DFT results

Crystal, Symmetry, System, Method, Remark, Result
"4H-SiC(0001), with one OH on each top Si atom", -, "C atom (bonded to 3 H and C; one of 2 alike) of intact adsorbed AlMe2(OiPr), coverage 1.02 per nm²", r2SCAN on r2SCAN+rVV10 geometries, an idealized termination, "ground-state partial charge on C from Bader analysis 0.05 e; Bader charge on core-ionised C, counting the hole's positive charge -1.12 e; Bader electrons gained by the adsorbate upon core-hole creation (overestimates the charge transfer) 0.07"
individual Au atom on the (211) surface of W, -, -, RPBE, the same calculation in r2SCAN+rVV10 missed its lab check on metal adatoms, "E_ads (vs. isolated atom, negative = bound) -3.395 eV"
zirconium monocarbide, "Fm-3m, cubic", "vacancy-assisted tin migration, substitutional on the Zr site, paired with V_Zr", RPBE on r2SCAN geometries, not checked against measurements, solute–vacancy binding energy (positive = attractive) 2.49 eV
sapphire (aluminum oxide), -, "vanadium on the aluminum site, charge 0, spin 1, about C3 symmetry, nucleus: Al with 6 O at 1.85 to 1.99 Å, 2.69 Å from the atom with the most spin", DD-PBE0 on HSE06 geometries, the isotropic part lacks core polarization, ²⁷Al isotropic hyperfine coupling constant -0.93 MHz; ²⁷Al dipolar hyperfine coupling b (A_∥ = a_iso + 2b) 0.86 MHz
cubic BAs, F-43m, "Si on As's site next to interstitial H, charge 0, Cs symmetry, local vibrational mode: the 2nd highest of 9", r2SCAN meta-GGA, -, KE(defect H)/KE(mode) 0.70; kinetic energy fraction of the mode localized on a B neighbor at 1.22 Å from the defect H 0.23; KE(defect Si)/KE(mode) 0.06; angle between ⟨100⟩ and the displacement of the defect H atom 24 deg
sublimation In2(C12H26N2O2)2(Me)2(s) → In2(C12H26N2O2)2(Me)2(g) (C12H26N2O2 has SMILES CN(C)CCN(CC(C)(C)[O-])CC(C)(C)[O-]), -, "hypothetical molecular crystal built by substitution into the Al analogue's structure, P21/c, 2 f.u. per primitive cell", r2SCAN+rVV10//rev-vdW-DF2, the same calculation in rev-vdW-DF2 missed its lab check on differences between like compounds, "static-lattice sublimation energy 188.4 kJ mol⁻¹; latent heat of sublimation at 298 K, estimated by subtracting 2RT from the static energy 183.4 kJ mol⁻¹"
elemental silver, "Fm-3m, cubic", "Fe on Ag's site at the 1/2⟨110⟩ edge dislocation, slip vector 1/2⟨110⟩ on (111), line sense along ⟨112⟩, one defect per 9.9 Å of dislocation length", DFT (PBEsol), -, "shortest bond length of Fe at the dislocation core 2.66 Å; Löwdin Q(Fe), core site 0.28 e; local magnetic moment of Fe at the dislocation core (Hirshfeld partitioning) 2.94 μB; lowest-energy site to core center distance 5.5 Å; percentage excess in Voronoi volume at its preferred site in the pristine core -2.0 %"
hafnia, "Pca21, orthorhombic", "pair made of nitrogen on the oxygen site and silicon on the hafnium site, charge 0, spin 1/2, on the O site with 3 Hf at a mean 2.10 Å, about C1 symmetry, nucleus: O with 4 Hf at 2.11 to 2.27 Å, 2.88 Å from the atom with the most spin", r2SCAN on HSE06 geometries, this charge is never the stable one; the electron may be partly the host's own; in a test radical the isotropic part was over 25% off the all-electron value, "Fermi contact hyperfine coupling a_iso of ¹⁷O -7.40 MHz; axial component of the ¹⁷O hyperfine tensor, (A∥ − A_iso)/2 -3.14 MHz"
amorphous SiO2 with 4.1 OH/nm², -, "band of the Mo-O stretch of O bonded to Mo (one mode per cell) at the reacting site after the step O-H* + O-MoOCl3* → (O)2MoOCl2* + HCl (earlier: MoOCl4 binds at O-H and loses Cl as HCl), slab model with a cell area of 1.5 nm²", r2SCAN+rVV10, "one small patch, and a learned potential made the glass; the product may have lower forms", "mean internuclear distance r of the bonds taking part in the stretch 1.656 Å; interatomic force constant along the bond axis, from the Cartesian Hessian 55.9 eV/Å²"
unfunctionalized AlN(10-10), -, "ordered monolayer of the phosphonic acid C11H23O3P (R-PO(OH)2 → RPO3H* + H*, R = undec-10-enyl, H* on a surface anion), areal density 3.24 nm⁻², 1-molecule supercell", optB88-vdW on rev-vdW-DF2 geometries, "not checked against measurements; protons moved, so the layer isn't quite the equation's product", "ΔE_rxn per molecule (vs uncoated surface + gas, negative if favourable) -7.80 eV"
reaction N2H4* → 2 NH2* on Ir(111) precovered with 1.9 (EtCp) per nm², -, periodic surface cell of 1.61 square nanometres, optB88-vdW//rev-vdW-DF2, the same calculation in rev-vdW-DF2 missed its lab check on clean surfaces' barriers, energy barrier for the surface reaction from the adsorbed initial state 0.41 eV; transition-state energy relative to the separately adsorbed products 1.34 eV
isolated Sb atom adsorbed at the B-type ledge of Cu(111) (triangular microfacet geometry), -, -, transition-state theory on r2SCAN+rVV10, "this method missed its lab check on barriers; only a scale, as the barrier is under 3 kT", single-path rate of terrace migration by hopping at 25 °C 4.6e+11 s⁻¹; single-path rate of terrace migration by hopping at 100 °C 6e+11 s⁻¹; single-path rate of terrace migration by hopping at 250 °C 7.9e+11 s⁻¹; single-path rate of terrace migration by hopping at 400 °C 9.3e+11 s⁻¹
amorphous In-Ga-Zn oxide (In:Ga:Zn = 1:3:6), -, "In atom (neighbours O at 2.06, 2.08, 2.11, 2.12 and 2.23 Å; nearest metal Zn at 3.19 Å), defect-free, quenched sample 5", HSE06 ΔSCF on r2SCAN geometries, not checked against measurements; a learned potential made the glass, In 3d BE shift vs. mean In BE of the defect-free film -0.01 eV
clean Pt(111), -, "Hf atom (in C6H18HfN3; bonded to 3 N, and to 3 Pt of the surface) of the adsorbed product of the step Hf(NMe2)4 → Hf(NMe2)3* + NMe2*, coverage = 0.94/nm2", r2SCAN ΔSCF on r2SCAN+rVV10 geometries, "its lab check passed, but had no case like this; the program warned about the relaxation's electronic state; its calibration, in a metal, may not carry over; the product may have lower forms; less sure for a transition metal in a compound", "Hf 4f7/2 core-level binding energy (CLBE, Fermi-level reference, aligned to one measured peak) 15.03 eV"
monoclinic gallium(III) oxide, -, "pair made of fluorine on the oxygen site and magnesium on the gallium site, charge +1, spin 1/2, on the O site with 3 Ga at a mean 1.91 Å and the Ga site with 6 O at a mean 2.00 Å, about C1 symmetry, nucleus: Ga with 6 O at 1.93 to 2.11 Å, 2.11 Å from the atom with the most spin", DD-PBE0 on HSE06 geometries, -, ⁶⁹Ga nuclear quadrupole coupling eQV_zz/h 20.6 MHz; net unpaired spin inside the atomic Voronoi polyhedron -0.006 electrons
outward migration of nitrogen at Mo(111), -, "5 N* per cell, areal density 9.7 nm⁻², weakest-binding N emerging from its minimum-energy site ≤ 2.15 Å deep to its minimum-energy surface site, other N* staying adsorbed", RPBE on rescaled rev-vdW-DF2 geometries, "not checked against measurements; the layer reconstructs the surface, and other reconstructions may be lower; metastable, as a structure with one of the layer's atoms under the surface lies lower; a whole plane shifted sideways, so it may depend on the slab's size; the saddle leads to a state with another adatom moved", overall energy barrier without zero-point correction 1.14 eV
In-Zn-O in the amorphous phase (In:Zn at. ratio 5:1), -, "In atom (bonded to 5 O; 3.64 Å from the defect) at interstitial H (charge -1; as a hydroxyl; nearest metals Zn at 2.4 Å, In at 2.6 Å, In at 2.6 Å, In at 2.7 Å and In at 2.9 Å)", HSE06 on r2SCAN geometries, "such values missed their lab check, which had only other elements; a learned potential made the glass; metals trap two of the electrons, and in HSE06 such forms are almost never as stable as charge +1; includes a lasting rearrangement of the glass", ¹¹⁵In quadrupole coupling C_Q (eQV_zz/h) 131 MHz
HZO, "Pc, monoclinic", "pair made of silicon on the hafnium site and an oxygen vacancy defect, polar orthorhombic phase, Hf and Zr in alternate (001) planes, charge -1, spin 1/2, on the O site with 2 Hf and 1 Zr at a mean 2.11 Å, about C1 symmetry, nucleus: O with 2 Zr at 2.05 to 2.13 Å and 1 Hf at 2.09 Å, 3.04 Å from the atom with the most spin", HSE06 hybrid DFT, -, N_p↑ − N_p↓ in the atom's PAW sphere 0.004 electrons
"CH3CH2OH* → CH3CH2O* + H* step on ruthenium(0001) carrying 1.9 preadsorbed 1,3-cyclohexadiene (chd) molecules per nm²", -, "1.59 nm² cell, chd: 1,3-cyclohexadiene", RPBE//rev-vdW-DF2, -, transition-state energy relative to the separately adsorbed products 1.26 eV
β-ZrF4 (-111) facet, -, "ligand transfer F* + Zn(C2H5)2 → C2H5* + ZnF(C2H5), which hands C2H5 to a top Zr atom (originally bonded to 6 F), in-plane supercell area: 1.80 nm2", rev-vdW-DF2//r2SCAN+rVV10, not checked against measurements, "E_ads before reaction (negative = bound) -0.46 eV; energy of the adsorbed products relative to the separated reactants, before desorption 0.03 eV; energy change of reaction at infinite separation of reactants and products, using the lowest-energy form of the surface found 1.09 eV"
clean Rh(111), -, "ordered monolayer of the thiol C11H25NS (R-SH → RS* + ½ H2, R = 11-aminoundecyl), areal density 5.36 nm⁻², 1-molecule supercell", r2SCAN+rVV10 on rev-vdW-DF2 geometries, not checked against measurements, "ΔE_rxn per molecule (vs uncoated surface + gas, negative if favourable) -2.93 eV; bare-surface work function Φ_0 5.25 eV"
OH-terminated m-ZrO2(-111) (4.5 bridging OH nm⁻²), -, "surface Zr atom (bonded to 6 O, and to O of the adsorbate; 1.6 Å below the adsorbate-free surface's top heavy atom) beside intact adsorbed CF3COOH, coverage = 0.75/nm2", r2SCAN+rVV10, "at best metastable, as a reacted form is lower; a bond of the surface opens", minimum Zr–O bond length 2.01 Å; longest Zr–O bond 2.33 Å; Zr–O bond length to the adsorbate 2.66 Å
adsorbate-free Ge(001)-(2x1), -, "band of the antisymmetric C-H stretch of CH3 bonded to Si (2 modes per cell) at the reacting site after the step SiH3CH3(g) → SiH2CH3* + H* (at the two atoms of one dimer (bare Ge and bare Ge)), slab model with a cell area of 2.6 nm²", r2SCAN+rVV10, the product may have lower forms, "mean internuclear distance r of the bonds taking part in the stretch 1.094 Å; interatomic force constant along the bond axis, from the Cartesian Hessian 30.1 eV/Å²"
"Si(100)-2×1 surface saturated with H–Si–Si–OH dimers, all oriented the same way within a row", -, "C atom (in C6H16HfN2; bonded to 3 H and N; one of 2 alike) of the adsorbed product of the step O-H* + O-Hf(NEtMe)3* → (O)2Hf(NEtMe)2* + HNEtMe (earlier: Hf(NEtMe)4 binds at O-H and loses NEtMe as HNEtMe), coverage = 0.85/nm2", HSE06 ΔSCF on r2SCAN+rVV10 geometries, "not checked against measurements; the surface is metastable, as it has a lower form; the product may have lower forms", "core-level C 1s binding-energy shift relative to C bonded to 3 H and N in gaseous Hf(NEtMe)4, a mean over 4 such atoms -0.46 eV"
SiH2I2* dissociating to SiH2I* + I* on Co/Si-terminated CoSi(100) at 2.6 acac/nm², -, "1.56 nm² cell, acac: acetylacetonate", harmonic transition-state theory on optB88-vdW//rev-vdW-DF2, the same calculation in rev-vdW-DF2 missed its lab check on clean surfaces' barriers, "log10 γ (reaction probability per gas-phase collision with the surface, no blocking by the layer, 300 °C) 0.0"
a-InGaZnO (In:Ga:Zn = 1:4:1), -, "O atom (bonded to 2 Ga and 1 Zn; 3.27 Å from the defect) at an O vacancy (charge 0; the missing O was bonded to 1 In, 2 Ga and 1 Zn; nearest metals Ga at 1.5 Å, Zn at 1.7 Å, Ga at 2.3 Å, In at 2.3 Å and Ga at 3.5 Å)", r2SCAN meta-GGA, such values missed their lab check; a learned potential made the glass, ¹⁷O quadrupole coupling C_Q (eQV_zz/h) 5.31 MHz; asymmetry parameter η of the electric field gradient tensor 0.54
protonolysis reaction AlF3(g) + PH3(g) → Al(PH2)F2(g) + HF(g), -, -, transition-state theory with Eckart tunneling on ωB97M-V//ωB97X-D3(BJ), this method missed its lab check on rates, log₁₀ of the rate coefficient in cm³ molecule⁻¹ s⁻¹ at 100 °C in the high-pressure limit -26.5; log₁₀ of the rate coefficient in cm³ molecule⁻¹ s⁻¹ at 200 °C in the high-pressure limit -23.6; log₁₀ of the rate coefficient in cm³ molecule⁻¹ s⁻¹ at 300 °C in the high-pressure limit -21.6; log₁₀ of the rate coefficient in cm³ molecule⁻¹ s⁻¹ at 400 °C in the high-pressure limit -20.2
zinc-blende GaAs, F-43m, "Ir on Ga's site, charge +2", r2SCAN meta-GGA, -, mean Bader charge per atom for 4 As atoms lying 2.4 Å from the defect center -0.34 e; mean Bader charge per atom for 11 Ga atoms lying 4.0 Å from the defect center 0.65 e
diamond (carbon), -, "pair made of substitutional oxygen and substitutional sulfur, charge +1, spin 1/2, about Cs symmetry, nucleus: C with 4 C at 1.53 to 1.55 Å, 2.34 Å from the atom with the most spin", HSE06 hybrid DFT, -, A(¹³C) principal value (smallest in magnitude) 18.0 MHz; ¹³C hyperfine principal value A_2 (intermediate in magnitude) 18.6 MHz; ¹³C hyperfine principal value A_zz (largest in magnitude) 25.9 MHz; core spin-polarisation contribution to the ¹³C Fermi contact term -1.86 MHz
Zn3MgSe4, "P-43m, cubic", "platinum on the zinc site, ordered phase of the alloy", r2SCAN with HSE06 band edges, -, maximum stable charge state 1 e
O-deficient site (V_O) with added N close to the a-HfO2/a-InGa3Zn2O8 interface, -, 1.4 Å from interface 1 on the amorphous InGa3Zn2O8 side, TASK, one site in one model; shallow levels aren't counted; the passivant doesn't stay bonded at the defect; includes a wider rearrangement of the stack; a more oxidized form may be more stable; its depth differs with its charge, thermodynamically stable charge state with E_F at the valence band maximum of amorphous InGa3Zn2O8 5 e; equilibrium charge state at E_F = E_C in a-InGa3Zn2O8 -1 e
"Sn-substituted GaN (P63mc, N-site dopant fraction 2.78%, dopant concentration 1.2×10²¹ cm⁻³)", -, "neutral dopants in a periodic supercell, undoped r2SCAN lattice parameters, without SOC", r2SCAN meta-GGA, not checked against measurements, magnetic moment per impurity atom 0.99 μB; Sn magnetic moment 0.29 μB; spin magnetic moment on the atoms coordinating Sn 0.16 μB